DFT results

| formula | space group | system | functional | result |
|---|---|---|---|---|
| monoclinic ordered Ge0.5Si6.5C | Cm | neutral Si vacancy (VSi) (site 3 of 10), supercell of 32 atoms | SG4 | electronic DOS in a window of about ±0.4 eV centered on the Fermi energy 0.165 states/eV per atom |
| β-Y2NCl3 | - | I-on-Cl substitution (ICl) (site 2 of 3), site fraction 1/18 | PET-OMAD-S (machine-learned potential) | ΔE_sub 1.37 eV |